We ran ωB97M-V//PBE0-D3(BJ) in PySCF on the gas-phase reaction MoCp(CO)2(NO) → MoCp(CO)(NO) + CO (remark: this method missed its lab check; a ground state's spin is unsure) and found that its 298 K enthalpy of reaction is 203.3 kJ/mol.
We ran ωB97M-V//PBE0-D3(BJ) on the gas-phase reaction TeH(OEt) → TeH(OH) + C2H4 (remark: not checked against measurements) and found that its molar enthalpy of reaction, Δ_rH_m, at 298 K is 62.1 kJ/mol, its reaction Gibbs energy, Δ_rG, at T = 298 K and p = 1 bar is 17 kJ/mol, its reaction Gibbs energy, Δ_rG, at T = 500 K and p = 1 bar is -15 kJ/mol and its reaction Gibbs energy, Δ_rG, at T = 700 K and p = 1 bar is -46 kJ/mol.
We ran ωB97M(2)//PBE0-D3(BJ) on the gas-phase reaction PH2I → PH + HI (remark: not checked against measurements) and found that its molar enthalpy of reaction, Δ_rH_m, at 298 K is 240.2 kJ/mol.
When the gas-phase reaction ZrH4 + NH3 → ZrH3(NH2) + H2 is calculated with ωB97M(2)//PBE0-D3(BJ) (remark: not checked against measurements), the molar enthalpy of reaction, Δ_rH_m, at 298 K is -133.5 kJ/mol.
When the gas-phase reaction PhMe → cyclo[CCHCHCHCHCH] + CH3 is calculated with CCSD(T)//PBE0-D3(BJ) (remark: not checked against measurements), the 298 K enthalpy of reaction is 428.2 kJ/mol.
When the gas-phase ligand exchange Pt(MeCp)(CH3)3 + SiH2Cl2 → Pt(MeCp)(CH3)2Cl + SiH2ClCH3 is calculated with ωB97M-V//ωB97X-D3(BJ) (remark: not checked against measurements), the H(products) − H(reactants) at 298 K is 12.7 kJ/mol, the free enthalpy of reaction Δ_rG at 100 °C and 1 bar is 13.1 kJ/mol, the free enthalpy of reaction Δ_rG at 200 °C and 1 bar is 12.8 kJ/mol, the free enthalpy of reaction Δ_rG at 300 °C and 1 bar is 12.4 kJ/mol and the free enthalpy of reaction Δ_rG at 400 °C and 1 bar is 11.9 kJ/mol.
When the gas-phase ligand exchange SiH2I2 + Zn(C2H5)2 → SiH2ICH2CH3 + Zn(C2H5)I is calculated with r2SCAN-D4//ωB97X-D3(BJ) (remark: not checked against measurements), the H(products) − H(reactants) at 298 K is -116.1 kJ/mol.
When the gas-phase reaction MoOF4 + Si(NH2)4 → Mo(NHSi(NH2)3)(OH)F4 (second reactant: a molecular model of an amino group; surface modeled: silicon nitride) is calculated with PW6B95-D3(BJ)//ωB97X-D3(BJ) (ωB97X-V for some structures) (remark: not checked against measurements; a species has a lower, rearranged form), the H(products) − H(reactants) at 298 K is 28.0 kJ/mol.
When the gas-phase reaction Y(MeCp)3 + H2O → Y(MeCp)2(OH) + MeCpH is calculated with ωB97M(2)//PBE0-D3(BJ) (remark: not checked against measurements), the molar enthalpy of reaction, Δ_rH_m, at 298 K is 20.4 kJ/mol.
When the gas-phase oxidative addition of CH3OH to Ru(C6H6) to form RuH(C6H6)(CH3O) is calculated with PW6B95-D3(BJ)//ωB97X-D3(BJ) (ωB97X-V for some structures) (remark: the same calculation in ωB97M-V missed its lab check on transition metals' reaction enthalpies), the H(products) − H(reactants) at 298 K is -147.0 kJ/mol.
We ran r2SCAN+rVV10//PBE0-D3(BJ) on the gas-phase reaction Al(CH3CH(CH2)CH3)3 → AlH(CH3CH(CH2)CH3)2 + CH3C(CH2)CH3 (remark: the same calculation in ωB97M-V missed its lab check) and found that its 298 K enthalpy of reaction is 109.2 kJ/mol.
We ran ωB97M(2)//PBE0-D3(BJ) on the gas-phase reaction W(NtBu)2Et2 → W(NtBu)2HEt + C2H4 (remark: not checked against measurements) and found that its molar enthalpy of reaction, Δ_rH_m, at 298 K is 113.5 kJ/mol.